Simulation summary

Ru (10-10) surface, no adsorbates, etch step Cl2(g) → 2 Cl (each on 2 Ru) (Cl2 breaking its Cl-Cl bond), in-plane supercell area: 0.92 nm2 by RPBE//r²SCAN+rVV10 (remark: not checked against measurements; its electronic state is in doubt; r2SCAN+rVV10's magnetism here may be an artefact) -> product energy with respect to the separated reactants -4.45 eV
Si(100)-(2×1) passivated with one H per dimer atom (two per dimer), etch step (*Si)SiCl3 → *SiCl + SiCl2(g) (SiCl2 leaving; once the site has reacted with 2 HCl), in-plane supercell area: 1.18 nm2 by r²SCAN+rVV10 -> d(Si–Cl) of the new bond in the product 2.11 Å